First-principles data

Task: estimate the RPBE result for Al diffusion along the Σ3 (112)[1-10] symmetric tilt grain boundary in fcc Ir (remark: the same calculation in r2SCAN missed its lab check).
Answer: energy of the substitutional Al above the most stable state of Al there 0.00 eV, energy of the pair of substitutional Al and a vacancy on Ir sites above the most stable state of Al there 1.34 eV and energy of the Al interstitial or interstitialcy above the most stable state of Al there 2.15 eV

Task: estimate the PBEsol on r²SCAN geometries result for iridium diffusion via vacancies in niobium diboride (space group P6/mmm) (occupying the Nb lattice site, associated with a missing Nb atom) (remark: the same calculation in r2SCAN missed its lab check; an upper bound).
Answer: activation energy of diffusion at a fixed vacancy concentration 4.63 eV

Task: estimate the HSE06 on r²SCAN geometries result for the nearest metal to an H on metal at an O vacancy holding one H (charge -1; with two electrons trapped on metals) in amorphous mixed oxide of indium, gallium and zinc in the atomic proportions 2:1:1 (remark: such values missed their lab check; a learned potential made the glass; most sites may ionize in a larger cell; some sites include a lasting rearrangement of the glass; most sites are probably less stable than at charge +1).
Answer: size of the quadrupole coupling C_Q of ⁶⁷Zn (mean over 13 sites where that is Zn) 21.7 MHz, size of the quadrupole coupling C_Q of ⁶⁷Zn (lowest of 13 sites where that is Zn) 6.7 MHz, size of the quadrupole coupling C_Q of ⁶⁷Zn (highest of 13 sites where that is Zn) 34.6 MHz, scatter (1σ) of the size of the quadrupole coupling C_Q of ⁶⁷Zn (over 13 sites where that is Zn) 8.4 MHz, size of the quadrupole coupling C_Q of ⁶⁷Zn (mean over the 9 sites where it's bonded to 3 O and 1 H) 20.9 MHz and size of the quadrupole coupling C_Q of ⁶⁷Zn (mean over the 4 sites where it's bonded to 4 O and 1 H) 23.6 MHz

Task: estimate the rev-vdW-DF2 result for an ordered monolayer of the phosphonic acid C11H26NO3P (R-PO(OH)2 → RPO3H* + ½ H2, R = 11-aminoundecyl) on Pt(111) (clean surface) (remark: not checked against measurements; a small difference, which magnifies errors).
Answer: reaction energy per added molecule (on going from 3.75 to 4.28 per nm², negative if favourable) -1.3 eV

Q: What does r²SCAN+rVV10 give for P21/c HfO2 with 9.38% of the cations replaced by Al and 9.38% by P (relaxed lattice parameters and positions (zero stress), one Hf26Al3P3O64 SQS, no configurational averaging)?
A: The effective coordination number of O is 2.7 and the mean bond length of O is 1.979 Å.

Q: What does DFT-r2SCAN give for tungsten replacing indium in IGZO (space group R3m) (ordered structure, charge state +2, 1 unpaired electron)?
A: The on-site force constant of W (softest direction) is 20.8 eV/Å², the on-site force constant of W (intermediate direction) is 30.9 eV/Å² and the on-site force constant of W (stiffest direction) is 31.1 eV/Å².

Task: estimate the LAK on r²SCAN geometries result for an O atom (neighbours Zn at 1.90 Å (which has 4 O), Zn at 1.97 Å (4 O), Zn at 1.99 Å (4 O), In at 2.17 Å (5 O); 2.78 Å from the defect) at an O vacancy holding one H (charge -1; as H on metal; the missing O was bonded to 1 In, 1 Ga and 1 Zn; nearest metals Zn at 1.7 Å, Ga at 1.7 Å, In at 2.3 Å, In at 2.8 Å and Zn at 3.2 Å) in amorphous mixed oxide of indium, gallium and zinc in the atomic proportions 2:1:3 (remark: such values missed their lab check; a learned potential made the glass; it may ionize in a larger cell; metals trap two of the electrons, and in HSE06 such forms are almost never as stable as charge +1; the sign means little, as η is near 1).
Answer: quadrupole coupling C_Q of ¹⁷O 1.69 MHz and field-gradient asymmetry η 0.93

Q: What does DFT-PBEsol give for Al diffusion along the Σ7 (321)[-111] symmetric tilt grain boundary in fcc Rh (remark: the same calculation in r2SCAN missed its lab check)?
A: The activation energy including any defect formation (along [-111]) is 2.05 eV, the activation energy including any defect formation (along [1-45]) is 2.05 eV, the activation energy in the easiest direction minus the bulk's is -1.76 eV and the activation energy in the easiest direction minus the bulk's, plus the segregation energy is -1.95 eV.

Q: What does r²SCAN ΔSCF give for sodium replacing copper paired with chlorine replacing oxygen in cuprite dicopper oxide (charge +1, atom: Cu with 2 O at 1.98 to 1.99 Å and 4 Cu at 2.38 to 2.58 Å, 2.6 Å from the defect) (remark: such values missed their lab check, which had only other elements)?
A: The core-level Cu 2p binding-energy shift (relative to the perfect crystal) is 0.27 eV, the initial-state part of the Cu 2p shift (relative to the perfect crystal) is -0.17 eV and the final-state (screening) part of the Cu 2p shift (relative to the perfect crystal) is 0.44 eV.

Q: What does rev-vdW-DF2 give for the reaction Ru(CH2CHCHCH2)(PhEt)* + O* → Ru(cyclo[C(CHCH3)CHCHCHCHCH])(CH2CHCHCH2)* + OH* on Ru(0001) (PhEt: ethylbenzene) (remark: the barrier may be too low, as DFT didn't follow the whole path; the barrier may be far too high, as the path may not begin at the reactant's lowest pose)?
A: The zero-point correction to the forward barrier is -0.10 eV.

Task: estimate the DD-r²SCAN result for the tellurium vacancy paired with the tellurium vacancy in sphalerite-type cadmium(II) telluride (lowest formation energy configuration for each q) (remark: not checked against measurements).
Answer: relaxation volume (charge 0) -36.8 Å³, slope of the formation energy with tensile biaxial strain in the (001) plane (charge 0, minimum over orientations) 45 meV/%, slope of the formation energy with tensile biaxial strain in the (001) plane (charge 0, maximum over orientations) 101 meV/%, slope of the formation energy with tensile strain under uniaxial stress along [110] (charge 0, minimum over orientations) 13 meV/% and slope of the formation energy with tensile strain under uniaxial stress along [110] (charge 0, maximum over orientations) 75 meV/%

Q: What does LAK on r²SCAN geometries give for a Zn atom (neighbours O at 1.88, 1.93, 1.99 and 2.11 Å; nearest metal Ga at 3.14 Å; 2.43 Å from the defect) at interstitial H (charge +1; as a hydroxyl; nearest metals Zn at 2.4 Å, In at 2.5 Å, Zn at 2.7 Å, In at 2.8 Å and Ga at 2.8 Å) in amorphous In-Ga-Zn oxide (In:Ga:Zn = 3:1:2) (remark: such values missed their lab check; a learned potential made the glass)?
A: The quadrupole coupling C_Q of ⁶⁷Zn is 25.1 MHz and the field-gradient asymmetry η is 0.45.

Q: What does rev-vdW-DF2 give for AlCl2* on Al-terminated D0₂₃ (tI16) ZrAl3(110)?
A: The net Bader charge on the adsorbate is -0.70 e, the work function change on adsorption (one adsorbate per 1.47 nm²) is 0.35 eV and the highest harmonic wavenumber of the adsorbate is 462 cm-1.

Task: estimate the LAK on r²SCAN geometries result for an In atom (bonded to 5 O; 3.73 Å from the defect) at an O vacancy with one H 2.1 Å away (charge -1; as H on metal; the missing O was bonded to 2 In and 1 Ga; the metals nearest to the vacant site are Ga at 1.6 Å, In at 2.0 Å, In at 2.2 Å, In at 3.7 Å and Ga at 3.7 Å) in amorphous ternary oxide containing indium and gallium in a mole ratio of 1 to 1 (remark: such values missed their lab check, which had only other elements; a learned potential made the glass; it may ionize in a larger cell; metals trap two of the electrons, and in HSE06 such forms are almost never as stable as charge +1).
Answer: quadrupole coupling C_Q of ¹¹⁵In 233 MHz

Task: estimate the rev-vdW-DF2 result for a single W adatom on bare hexagonal La2O3(0001) (unreacted with the surface) (remark: the same calculation in r2SCAN+rVV10 missed its lab check).
Answer: binding energy against the free atom (positive if bound) 2.88 eV

Q: What does DFT-r2SCAN give for carbon replacing boron paired with carbon replacing boron in c-boron nitride (orthorhombic C_2v center, charge q = 0)?
A: The mean distance from C to 3 N neighbours (for the other of the defect's two C) is 1.472 Å, the mean distance from C to 3 N neighbours (for one of the defect's two C) is 1.472 Å and the net spin moment is 0 μB.

Q: What does RPBE give for Ti substituting for Si at the coincidence interface of tetragonal MoSi2(110) with Ta-terminated WC-type TaN(0001) (one solute atom per 0.71 nm², matched at 4:9 surface cells, rotated by 0.1°, TaN strained by 2.8% and 2.5%) (remark: the same calculation in r2SCAN missed its lab check; an idealized interface, with no sites tried inside the TaN; the conductor would break within itself first)?
A: The Rice-Wang change in the work of separation per solute atom (negative if embrittling) (solute on the TaN fracture surface) is 0.98 eV.

Q: What does DD-PBE0 on HSE06 geometries give for silicon replacing arsenic paired with oxygen replacing arsenic in zinc-blende gallium(III) arsenide (space group F-43m) (charge -1, spin 1/2, about C1 symmetry, nucleus: Ga with 4 As at 2.45 to 2.46 Å, 4.05 Å from the atom with the most spin, the higher in isotropic coupling's size of 2 such) (remark: this charge is never the stable one; the isotropic part lacks core polarization)?
A: The isotropic ⁶⁹Ga hyperfine coupling a is 144 MHz and the axial ⁶⁹Ga hyperfine coupling b (A∥ = a + 2b) is 5.46 MHz.

Task: estimate the DFT-HSE06 result for tungsten replacing hafnium paired with sulfur replacing oxygen in m-hafnium dioxide (lowest formation energy configuration for each q) (remark: the supercell may bias an open shell's anisotropy; not checked against measurements).
Answer: change in formation energy at a hydrostatic volume change of -1.5% (charge +1, Fermi level at the valence band top) 175 meV, change in formation energy at a hydrostatic volume change of +1.5% (charge +1, Fermi level at the valence band top) -200 meV, change in formation energy at -2% biaxial strain in the (001) plane (charge +1, Fermi level at the valence band top) 130 meV, change in formation energy at +2% biaxial strain in the (001) plane (charge +1, Fermi level at the valence band top) -242 meV, change in formation energy at -1% strain under uniaxial stress along [100] (charge +1, Fermi level at the valence band top) -12 meV and change in formation energy at +1% strain under uniaxial stress along [100] (charge +1, Fermi level at the valence band top) 5 meV

Q: What does DFT-r2SCAN give for an O atom (bonded to 3 In and 1 Zn at 1.99 to 2.32 Å) in amorphous ternary oxide containing indium and zinc in a mole ratio of 1 to 2 (quenched, defect-free, sample ID 5) (remark: such values missed their lab check; a learned potential made the glass; the sign means little, as η is near 1)?
A: The quadrupole coupling C_Q of ¹⁷O is -3.75 MHz and the field-gradient asymmetry η is 0.92.

Task: estimate the HSE06 on r²SCAN geometries result for an O atom (bonded to 2 In and 1 Zn; 3.22 Å from the defect) at an O vacancy (charge +2; the missing O was bonded to 1 In, 1 Ga and 2 Zn; nearest metals Ga at 2.1 Å, Zn at 2.4 Å, In at 2.6 Å, Zn at 2.8 Å and In at 3.1 Å) in amorphous mixed oxide of indium, gallium and zinc in the atomic proportions 2:1:2 (remark: such values missed their lab check; a learned potential made the glass; includes a lasting rearrangement of the glass).
Answer: quadrupole coupling C_Q of ¹⁷O 4.15 MHz

Task: estimate the rev-vdW-DF2 on r²SCAN+rVV10 geometries result for one Xe atom in vitreous TiSi2O6 (at one cell's bottleneck, in a ring of 4 Ti, 4 Si and 8 O atoms, centred 1.75 Å from the nearest atom of the undisturbed glass, closest contact Xe to O 2.91 Å) (remark: not checked against measurements; a learned potential made the glass; bonds of the glass change).
Answer: barrier to permeation (highest point of the easiest path through the glass, relative to the free gas) 2.71 eV and barrier to diffusion (highest point of the easiest path through the glass, relative to the lowest site) 2.85 eV

Q: What does HSE06-D3(BJ)//r²SCAN+rVV10 give for the reaction Si-H* + GaMe3 → Si-Me* + GaHMe2 (ligand's swap with surface hydrogen) on H-terminated Si(100)-(2×1) with one H per dimer atom (periodic cell with a 1.18 nm² cross section) (remark: its k-points omit Γ, so the gap may be too wide)?
A: The lowest unoccupied level of the slab (after the step, with any gaseous product gone, relative to vacuum) is -3.23 eV.

Task: estimate the HSE06 on r²SCAN geometries result for an In atom (bonded to 6 O; 3.81 Å from the defect) at an O vacancy holding one H (charge +1; as H on metal; the missing O was bonded to 3 In; nearest metals In at 2.1 Å, In at 2.3 Å, In at 2.5 Å, Zn at 3.4 Å and In at 3.5 Å) in amorphous mixed oxide of indium, gallium and zinc in the atomic proportions 5:1:6 (remark: such values missed their lab check, which had only other elements; a learned potential made the glass).
Answer: quadrupole coupling C_Q of ¹¹⁵In 228 MHz